Simulation summary

MoPd₈ (space group #139), (001)-plane biaxial strain: +1.5%, cell clamped out of plane | HSE06 hybrid DFT (remark: doubtful: the average over energy may be far from the value at the Fermi level itself, and can even change the other way) | density of states N(E) averaged over approximately E_F ± 0.2 eV: 0.490 states/eV per atom
Cu₂SiSe₄ (space group #121), +0.8% equibiaxial strain in (110) | HSE06 hybrid DFT | density of states N(E) averaged over approximately E_F ± 0.2 eV: 0.631 states/eV per atom